Calculated properties

r²SCAN+rVV10 predicts that MgBi3 in Imm2 has a color coordinate L* of 87, a CIE a* of 0.00, a CIELAB b* of 3 and a CIE 1976 a,b chroma of 3.

DFT (r2SCAN) gives CrFe<sub>2</sub>Zn in Cmmm, #65 a color coordinate L* of 80, a CIE a* of -1, a CIELAB b* of 1 and a CIE 1976 a,b chroma of 2.